Calculated properties

We ran B3LYP-D4/C-PCM with no outer waters on aqueous [Fe(C2H7O7P2)(H2O)5]⁺ (octahedral, quintet, ligand bound by 1 phosphoryl O, protonated at alcohol O and phosphoryl O ×3; ligand, in any protonation state: 1-hydroxyethane-1,1-diphosphonate) and found that its largest harmonic wavenumber is 3833 cm^-1. When the C54-TiSi2(111) surface step SiH3N(CH3)2(a) → SiH2N(CH3)2(a) + H(a) (Si-terminated, 4.4 CH3CH(CH3)O/nm² preadsorbed) (1.36 nm² cell) is calculated with harmonic transition-state theory on RPBE//rev-vdW-DF2 (remark: the surface itself rearranges; the layer rearranges into a lower form than its reference; an adsorbed state may be short-lived; it may split as it lands; the layer has a lower arrangement that the search missed; counts from the reactant's rearranged layer; the top may be too high, as its layer is in a higher form than the reactant's; the search may have missed a lower arrangement of the layer; may be too fast, as any rise to the separated fragments isn't counted; the reactant is unbound in this method, so this means little), the log10 of the rate constant of the forward reaction in s⁻¹ at 200 °C is -20.5, the log10 of the rate constant of the forward reaction in s⁻¹ at 300 °C is -15.0 and the log10 of the rate constant of the forward reaction in s⁻¹ at 400 °C is -11.2. We ran r2SCAN on the C-Si pair (CAl–SiAl) in alpha-aluminium oxide (charge -1, C1 symmetry, local vibrational mode: the highest of 5) and found that its fraction of the mode's kinetic energy localized on the defect's C atom is 0.68, its normalized kinetic energy distribution (KED) weight in the mode for a neighboring O atom 1.42 Å away from the defect's C is 0.13, its fraction of the mode's kinetic energy localized on the defect's Si atom is 0.10, its normalized kinetic energy distribution (KED) weight in the mode for a neighboring O atom 1.45 Å away from the defect's C is 0.07 and its tilt of the defect C atom's oscillation direction away from the c-axis is 34 °. When an O atom (bonded to 3 In and 1 Zn at 2.02 to 2.44 Å) in non-crystalline In-Zn oxide of metal composition In:Zn = 5:1 (defect-free, quenched sample 7) is calculated with r2SCAN with semicore states (remark: such values missed their lab check; a learned potential made the glass; the sign means little, as η is near 1), the ¹⁷O NMR quadrupolar coupling parameter C_Q is -2.84 MHz. We ran harmonic transition-state theory on rev-vdW-DF2 on the reaction Ir(CH2CHCH)* → Ir* + CH2CHCH* on Al/Ir-terminated IrAl(110) precovered with 5.9 Al(CH3) per nm² (1.02 nm² cell) (remark: this method missed its lab check on clean surfaces' barriers; the saddle is mainly another motion than the bond's breaking) and found that its log₁₀(k_−1/s⁻¹), reverse step, per site with θ = 1 for each reacting adsorbate, T = 300 °C is 3.5. We ran DD-PBE0 on r2SCAN geometries on Ir interstitial in amorphous SiBCN with an H content of 8% (charge -1, Fermi level at mid-gap, mean over cells' lowest sites) (remark: not checked against measurements; the glass is a bond-switching model; the guest binds to a flaw of the glass in some cells; the glass settled further in some cells) and found that its solution energy referenced to the isolated Ir atom is -6.71 eV. We ran HSE06 on a Zn substitutional on Ge (ZnGe) in rutile germanium oxide (charge +1, spin 3/2, about C2h symmetry, nucleus: O with 3 Ge at 1.87 to 1.92 Å, 2.54 Å from the atom with the most spin, mean of 4 alike) and found that its oxygen-17 hyperfine interaction tensor eigenvalue closest to zero is 0.98 MHz, its ¹⁷O A-tensor eigenvalue of intermediate magnitude is 1.11 MHz, its ¹⁷O HFC principal value Aii (greatest in magnitude) is -5.44 MHz and its core-polarization contribution to the ¹⁷O isotropic hyperfine coupling constant is 1.65 MHz. We ran HISS on interstitial H near the interface of Si3N4 on the polar faces of GaN (3.7 Å into the GaN from interface 1, the Ga face, (0001), of GaN against Si3N4, bonded to 1 N at charge +1, bonded to 2 Ga at charge -1) (remark: one site in one model; a metastable level in HSE06; the H stays a proton, with its electrons on the stack's own atoms; the same calculation in HSE06 missed its lab check) and found that its +1/0 CTL relative to the GaN VBM is 3.75 eV. When the reaction TiBr4* → TiBr3* + Br* on Al-terminated γ-TiAl(110) precovered with 6.6 C2H5 per nm² (1.37 nm² cell) is calculated with harmonic transition-state theory on rev-vdW-DF2 (remark: this method missed its lab check on clean surfaces' barriers; the barrier may be too high, as the path starts above the reactants' lowest state; the surface itself rearranges; the layer rearranges into a higher form than its reference, and a lower one may exist; may include a further rebuilding of the surface; may be too fast, as any rise to the separated fragments isn't counted), the log10 of the reactive sticking coefficient at 300 °C, neglecting site blocking by the layer is -17.5. When an O vacancy near the interface of amorphous HfO2 on amorphous SiO2 (1.5 Å into the amorphous SiO2 from interface 1) is calculated with r2SCAN (remark: one site in one model; a metastable level in HSE06; the same calculation in HSE06 missed its lab check), the (+2/+1) charge transition level above the a-HfO2 VBM is 3.06 eV and the (+1/0) charge transition level above the a-HfO2 VBM is 2.23 eV. When Y on Nb's site in NbSi2 (P6222) (rich limits set by the pure elements or spontaneous vacancies, ignoring other compounds) is calculated with PBEsol on r2SCAN geometries (remark: not checked against measurements), the heat of solution of bulk yttrium at the Nb-rich limit is 1.65 eV and the heat of solution of bulk yttrium at the Si-rich limit is -0.32 eV. We ran r2SCAN on HSE06 geometries on the Al-W pair (AlHf–WHf) in HfZrO4 (hafnium zirconate) (#7) (polar orthorhombic phase, Hf and Zr in alternate (001) planes, charge -1, spin 1, about C1 symmetry, nucleus: O with 1 W at 2.09 Å, 2 Zr at 2.14 to 2.29 Å and 1 Hf at 2.25 Å, 2.09 Å from the atom with the most spin) and found that its net spin within the atom's Voronoi cell is 0.066 electrons. When the gas-phase protolysis Rh(CH2CHCH2)3 + CH3C(O)OH → Rh(CH2CHCH2)2(CH3C(O)O) + CH3CHCH2 is calculated with ωB97X-D3(BJ), the S(products) − S(reactants) at 298 K and 1 bar is 7.9 J/(mol K) and the zero-point energy difference (products minus reactants) is -3.6 kJ/mol. When gaseous TeOCl (name: chlorooxotellurium) is calculated with binary-encounter-Bethe (BEB) theory on G0W0 levels//ωB97X-D3(BJ) (remark: not checked against measurements), the total electron impact ionisation cross-section at 70 eV is 9.64 Å², the total electron impact ionisation cross-section at 100 eV is 9.28 Å², the total electron impact ionisation cross-section at 200 eV is 7.24 Å², the total electron impact ionisation cross-section at 500 eV is 4.19 Å² and the total electron impact ionisation cross-section at 1000 eV is 2.52 Å². When an Os substitutional on Mg (OsMg) in rock-salt magnesia (charge +3, spin 3/2, about Oh symmetry, nucleus: Os with 6 O at 1.96 to 1.97 Å, part of the defect and with the most spin) is calculated with DD-PBE0 on HSE06 geometries (remark: transition-metal guests' couplings missed their lab check; the orbital term is left out, and may be large; the isotropic part lacks core polarization), the ¹⁸⁹Os anisotropic hyperfine parameter b (A∥ = a + 2b) is 0.00 MHz. We ran CCSD(T) with measured sublimation enthalpies and rev-vdW-DF2's formation energy of the solid on the reaction Cu(P(CH3)3)(acac)(g) + [AlI3]2(g) + 2 H2(g) → CuAl(s) + Al(acac)I2(g) + P(CH3)3(g) + 4 HI(g) (acac: acetylacetonate) and found that its heat of reaction at 298 K (ΔH) is 2.14 eV.